Simulation summary

NaTaN2 in R-3m; r²SCAN; atomic volume: 11.9 Å³ per atom
ScGaO3 in P63cm; HSE; atomic volume: 10.9 Å³ per atom